DFT results

Crystal  Space group  Theory  Lowest zone-center optical phonon frequency (negative if imaginary) [1/cm]  Direction-averaged lattice contribution to the thermal conductivity at 300 K [W/(m K)]  κ_ph(300 K) perpendicular to the c axis [W/(m K)]  Lattice thermal conductivity in the c direction at 300 K [W/(m K)]  Mean κ_lat of the monoisotopic crystal at T = 300 K [W/(m K)]
SbSeCl  P3m1  rev-vdW-DF2  96.44  2.198  2.858  0.877  2.210